Computed values

GaHg₂NaS₄ [P1, triclinic]
functional: GGA-PBEsol
theoretical density: 5.327 g/cm³
average nearest-neighbor distance ⟨d_NN⟩: 2.378 Å
lattice constant a: 6.913 Å
unit-cell parameter b: 7.001 Å
lattice parameter c: 8.389 Å

FeIr₄Ru [P2/m, monoclinic]
functional: GGA-PBEsol
theoretical density: 19.00 g/cm³
average nearest-neighbor distance ⟨d_NN⟩: 2.617 Å
lattice constant a: 4.620 Å
unit-cell parameter b: 2.681 Å
lattice parameter c: 6.529 Å
conventional-cell β: 90.34 deg

AgCu₃Pd₂ [Fddd, orthorhombic]
functional: r²SCAN
theoretical density: 10.37 g/cm³
average nearest-neighbor distance ⟨d_NN⟩: 2.643 Å
lattice constant a: 5.301 Å
unit-cell parameter b: 7.769 Å
lattice parameter c: 15.91 Å
shortest interatomic distance involving Pd: 2.635 Å

FeHfPtSi₂ [I-4m2, tetragonal]
functional: GGA-PBEsol
theoretical density: 11.24 g/cm³
average nearest-neighbor distance ⟨d_NN⟩: 2.424 Å
lattice constant a: 3.826 Å
lattice parameter c: 9.799 Å
mean Pt-site bond distance (CN = 4): 2.320 Å

GeF₄ (germanium tetrafluoride) [C2/c, monoclinic]
functional: HSE06+D3
theoretical density: 3.151 g/cm³
average nearest-neighbor distance ⟨d_NN⟩: 1.690 Å
conventional-cell β: 117.0 deg
mean Ge-site bond distance (CN = 4): 1.690 Å
lab value: GeF4 (I-43m): density 3.148 g/cm³ (solid)

B₂CaSe₄ [I4/m, tetragonal]
functional: HSE
theoretical density: 4.035 g/cm³
average nearest-neighbor distance ⟨d_NN⟩: 2.192 Å
lattice constant a: 7.522 Å
lattice parameter c: 5.493 Å
mean Se-site bond distance (CN = 2): 2.063 Å

MnAl2Ge [P63/mmc]
functional: GGA-PBEsol
theoretical density: 5.295 g/cm³
average nearest-neighbor distance ⟨d_NN⟩: 2.467 Å
lattice constant a: 4.072 Å
lattice parameter c: 7.928 Å
mean Ge-site bond distance (CN = 3): 2.351 Å

WNb2S4Se2 [P3m1]
functional: r2SCAN+D3(BJ)
theoretical density: 5.952 g/cm³
average nearest-neighbor distance ⟨d_NN⟩: 2.489 Å
lattice constant a: 3.321 Å
lattice parameter c: 19.15 Å
mean Nb-site bond distance (CN = 6): 2.468 Å

Cu2CdGeTe4 [Ama2]
functional: r²SCAN
theoretical density: 5.936 g/cm³
average nearest-neighbor distance ⟨d_NN⟩: 2.623 Å
lattice constant a: 8.626 Å
unit-cell parameter b: 8.693 Å
lattice parameter c: 12.28 Å
mean Ge-site bond distance (CN = 4): 2.665 Å
lab value: Cu2CdGeTe4 (tetragonal, I-42m): density 6.05 g/cm³

Zr2FeZn3 [P63/mmc]
functional: GGA-PBEsol
theoretical density: 7.815 g/cm³
average nearest-neighbor distance ⟨d_NN⟩: 2.653 Å
lattice constant a: 5.041 Å
lattice parameter c: 8.389 Å
mean Zn-site bond distance (CN = 12): 2.759 Å

Ac₂NaOsSe₆ [Fm-3m, cubic]
functional: r²SCAN
theoretical density: 7.416 g/cm³
average nearest-neighbor distance ⟨d_NN⟩: 2.680 Å
lattice constant a: 10.07 Å
mean Os-site bond distance (CN = 6): 2.439 Å

Ag₂Ba₂O₂Se [Immm, orthorhombic]
functional: r²SCAN
theoretical density: 6.548 g/cm³
average nearest-neighbor distance ⟨d_NN⟩: 2.583 Å
lattice constant a: 4.041 Å
unit-cell parameter b: 5.197 Å
lattice parameter c: 14.52 Å
mean O-site bond distance (CN = 2): 2.479 Å